Within r2SCAN+rVV10, the (11-3) surface of AgMn2GaTe4 [C2] (remark: may be polar) is found to have a surface energy σ of 0.49 J m⁻².

The (311) facet of Ag$_{7}$Ti [Fm$\bar{3}$m] was studied in r²SCAN, where its surface energy σ equals 1.11 J m⁻².

Within r²SCAN, the (211) facet of perovskite strontium ferrate(IV) is found to have a surface energy σ of 1.12 J m⁻².

Within r²SCAN, the (01$\bar{1}$2) facet of Ag$_{6}$F$_{12}$Sn [R$\bar{3}$] is found to have a surface energy σ of 0.33 J m⁻².

Within r2SCAN+U, the (10-17) surface of AlCrO3 [R-3] is found to have a surface energy σ of 2.12 J m⁻².

The (11$\bar{1}$) facet of Fe$_{7}$Ge [C2/m] was studied in r2SCAN+rVV10, where its surface energy σ equals 2.72 J m⁻².

Within r²SCAN, the (112) facet of Hf$_{3}$O$_{8}$Pb [P$\bar{4}$2m] is found to have a surface energy σ of 1.17 J m⁻².

The (001) surface of Sr2ScO3Cl [P4/nmm] was studied in r2SCAN+rVV10, where its surface energy σ equals 0.29 J m⁻².